Compound & Space group & System & Functional & Result \\
\hline
SrCa$_{3}$Pt$_{2}$Pd & R-3m, rhombohedral & ordered, space group R-3m, 25% unlike pairs & DFT-HSE06 & density of states N(E) averaged over approximately E$_{F}$ ± 0.4 eV 0.275 states/eV per atom \\
CrFe2Ni9 & P4/mmm & - & DFT-r2SCAN & density of states N(E) averaged over approximately E$_{F}$ ± 0.4 eV 0.739 states/eV per atom; spin polarization around the Fermi energy -5.99 %; G$_{VRH}$ 104.8 GPa; modulus of elasticity (Hill average) 267.3 GPa; C$_{11}$ 277.8 GPa; C$_{12}$ 161.0 GPa \\
Hf$_{4}$TiNbN$_{6}$ & P3m1, trigonal & - & DFT-PBEsol & density of states N(E) averaged over approximately E$_{F}$ ± 0.4 eV 0.332 states/eV per atom \\
Pd$_{2}$AgCu$_{3}$ & Fddd, orthorhombic & - & DFT-r2SCAN & density of states N(E) averaged over approximately E$_{F}$ ± 0.4 eV 0.337 states/eV per atom; G$_{VRH}$ 35.05 GPa; modulus of elasticity (Hill average) 97.87 GPa; energy relative to the I4/mmm phase 30.43 meV atom⁻¹; Poisson's ratio from the Hill-averaged bulk and shear moduli 0.396; longitudinal wave speed c$_{L}$ in a polycrystal 4.431 km/s \\